{"formula": "BaLa2SnO6", "sg": "R3", "case": "+1.5% uniaxial strain along [0001]", "xc": "DFT (PBEsol)", "static εr": 19.3}
{"formula": "Cs2HfCl4Br2", "sg": "I4/mmm", "xc": "r2SCAN+D3(BJ)-ATM", "static εr": 5.9}